{"compound": "Sc2Ge2Te5", "space_group": "P-3m1", "method": "rVV10", "lowest optical phonon frequency at Γ (imaginary shown as negative) [cm-1]": -28.02}
{"compound": "CoPd3AgCd3", "space_group": "P4mm", "method": "PET-OMat-S (machine-learned potential)", "lowest optical phonon frequency at Γ (imaginary shown as negative) [cm-1]": 70.94}
{"compound": "Si2GeO6", "space_group": "C2", "system": "+1.6% biaxial strain in the (010) plane, other dimensions held", "method": "DFT (PBE)", "lowest optical phonon frequency at Γ (imaginary shown as negative) [cm-1]": 106.2}
{"compound": "hcp Pd", "space_group": "P63/mmc", "method": "SevenNet-0 (machine-learned potential)", "lowest optical phonon frequency at Γ (imaginary shown as negative) [cm-1]": 77.38}
{"compound": "CSi3", "space_group": "P-4m2", "system": "at 6 GPa", "method": "DFT (PBE)", "lowest optical phonon frequency at Γ (imaginary shown as negative) [cm-1]": 177.8}
{"compound": "ZrSiC2", "space_group": "P63mc", "method": "r2SCAN meta-GGA", "lowest optical phonon frequency at Γ (imaginary shown as negative) [cm-1]": 18.92, "one-third of the trace of the high-frequency dielectric tensor": 12.21, "long-wavelength refractive index n∞ averaged over polarisation directions": 3.494}
{"compound": "Y2Al3N5", "space_group": "I4/mmm", "method": "MACE-MPA-0 (machine-learned potential)", "lowest optical phonon frequency at Γ (imaginary shown as negative) [cm-1]": -336.0}
{"compound": "ErZrC2", "space_group": "R-3m", "method": "SevenNet-0 (machine-learned potential)", "lowest optical phonon frequency at Γ (imaginary shown as negative) [cm-1]": 141.6}